monoclinic barium carbonate was studied in r2SCAN meta-GGA, where its VB1–VB2 splitting equals 0.25 eV.
Within r2SCAN meta-GGA, Zr6PtIn (space group Pm-3) is found to have a formation enthalpy of -0.43 eV/atom.
Within r2SCAN meta-GGA, Ba4PtGa3 (space group Pmm2, #25) is found to have a Ba 5d projected DOS at the Fermi level (states/eV per Ba atom) of 0.98, a Pt 5d projected DOS at the Fermi level (states/eV per Pt atom) of 0.31, a Ga 4s projected DOS at the Fermi level (states/eV per Ga atom) of 0.027 and a Ga 4p projected DOS at the Fermi level (states/eV per Ga atom) of 0.93.
Within r2SCAN+U, Bi2V3(PO4)6 (space group P1, #1) is found to have a formation enthalpy of -2.31 eV/atom.
Within r2SCAN meta-GGA, Zr4Fe4Si7 (space group I4/mmm, #139) is found to have a plasma energy ħω_p of 1.58 eV, a vF,rms of 1.88 ×10⁵ m/s, an interconnect figure of merit ρλ of 40.3 ×10⁻¹⁶ Ω m², a smallest principal plasma frequency of 1.32 eV, a largest principal value of ωp of 2.01 eV and a ρλ product along the best axis of 26.3 ×10⁻¹⁶ Ω m².
Within r2SCAN meta-GGA, ZnPt12O16 (space group Fm-3, #202) is found to have a C11 of 349 GPa, a C12 of 178 GPa and a C44 of 56.3 GPa.
Within r2SCAN meta-GGA, Zn2In2Sn (space group P4/mbm) is found to have an Im ε_inter at ħω = 3 eV of 5.8 and an Im ε_inter at ħω = 5 eV of 1.3.
Mg2SbSe (space group R-3m) was studied in r2SCAN meta-GGA, where its C11 equals 73.2 GPa, its C12 equals 62.3 GPa, its C13 equals 29.8 GPa, its C33 equals 128 GPa, its C44 equals 37.9 GPa and its C14 equals 8.9 GPa.
La13In2 (space group P-1, #2) was studied in r2SCAN meta-GGA, where its formation enthalpy equals -0.17 eV/atom.
AgMgVCl6 (space group P-31c, #163) was studied in r2SCAN+U, where its electron effective mass for density of states calculations equals 8.9 m_0, its conduction-band effective DOS at 300 K equals 6.6e+20 per cm³, its energy separation to the next conduction band of the same spin equals 0.00 eV, its effective mass (holes) equals 5.9 m_0, its effective hole mass for density of states calculations equals 7.8 m_0 and its effective DOS Nv (T = 300 K) equals 5.5e+20 per cm³.
Within r2SCAN meta-GGA, TbRu2Ge2 (space group I4/mmm, #139) is found to have a formation enthalpy of -0.72 eV/atom.
Pr2ReC2 (space group Pnma, #62) was studied in r2SCAN meta-GGA, where its average net Bader charge per Pr atom equals 1.51 e, its average net Bader charge per Re atom equals 0.19 e and its average net Bader charge per C atom equals -1.61 e.
Al2TiO5 (space group Cmc21) was studied in r2SCAN with spin–orbit coupling, where its hole-band spin splitting equals 0.00 meV and its magnitude of the conduction-band spin splitting equals 0.00 meV.
KPb2BiCl8 (space group P2/m) was studied in r2SCAN+rVV10, where its avg. Bader vol. (K) equals 20.9 Å³, its avg. Bader vol. (Pb) equals 24.8 Å³, its avg. Bader vol. (Bi) equals 20.4 Å³ and its avg. Bader vol. (Cl) equals 34.8 Å³.
SrCa2MgNi (space group P4/mmm, #123) was studied in r2SCAN meta-GGA, where its Sr 4d projected DOS at the Fermi level (states/eV per Sr atom) equals 0.76, its Ca 3d projected DOS at the Fermi level (states/eV per Ca atom) equals 0.37 and its Ni 3d projected DOS at the Fermi level (states/eV per Ni atom) equals 0.31.
Chevrel-phase SmMo6S8 was studied in r2SCAN meta-GGA, where its Sm 5d projected DOS at the Fermi level (states/eV per Sm atom) equals 0.15, its Mo 4d projected DOS at the Fermi level (states/eV per Mo atom) equals 0.66 and its S 3p projected DOS at the Fermi level (states/eV per S atom) equals 0.18.